DFT results

Formula & Case & Functional & Remark & Electron affinity [eV] \\
\hline
AsSbSTe2 & sheet & r²SCAN & doubtful & 4.80 \\